Calculated properties

Q: What does r2SCAN+rVV10 give for HgNO2 [P21/c, #14]?
A: The average volume of mercury atoms by Bader partitioning is 26.1 Å3, the average volume of nitrogen atoms by Bader partitioning is 9.9 Å3 and the average volume of oxygen atoms by Bader partitioning is 14.0 Å3.